[r2SCAN] Y2GaS (space group R-3m): shear modulus = 44.9 GPa, Young's modulus = 113 GPa, Poisson ratio = 0.26, density = 4.98 g/cm³, hydrostatic bulk modulus = 77.2 GPa, universal anisotropy index = 2.1